formula	symmetry	functional	lattice constant a [Å]	lattice constant c [Å]	density [g/cm³]	mean distance to the nearest neighbour [Å]
intermetallic CoNi3	P4/mmm	DFT (PBEsol)	2.883	5.063	9.272	2.399